DFT results

Zn3AsP [I4_1/acd] (temperature: 300) was studied in Boltzmann equation in r²SCAN+rVV10, where its mean width of the phonons, as a share of their frequency, in r2SCAN with dispersion forces at 300 K equals 19.9 %. Within Boltzmann equation in r²SCAN+rVV10, Sr11GaSb9 [Iba2] (temperature: 300) is found to have a mean width of the phonons, as a share of their frequency, in r2SCAN with dispersion forces at 300 K of 2.1 % and a share of the lattice thermal conductivity that is tunnelling between modes in r2SCAN with dispersion forces at 300 K of 35 %.